Zr3TiSb4 [P-6m2], P-6m2 order with 50% unlike pairs; PBEsol; DOS near EF (about ±0.4 eV): 0.537 states/eV per atom; maximum phonon frequency at Γ (simulation cell): 251.3 cm⁻¹; ΔE relative to the P3m1 configuration: 0.049 meV/atom
RaMgSbH [P3m1]; PBEsol; orientationally averaged effective hole mass (harmonic average): 0.592 m₀; VRH shear modulus G: 24.30 GPa; Young's modulus (Voigt–Reuss–Hill average): 59.35 GPa; elastic tensor component C11: 85.83 GPa; elastic tensor component C12: 28.86 GPa
Ca3Y [Cmmm]; TPSS (remark: doubtful: it includes the strain energy of another functional's geometry); relative energy vs. the P4/nmm polymorph: 61.03 meV/atom
Co2WGe2 [I4/mmm]; PET-OMat-S (machine-learned potential) (remark: without LO-TO splitting); highest optical phonon frequency at Γ: 348 cm⁻¹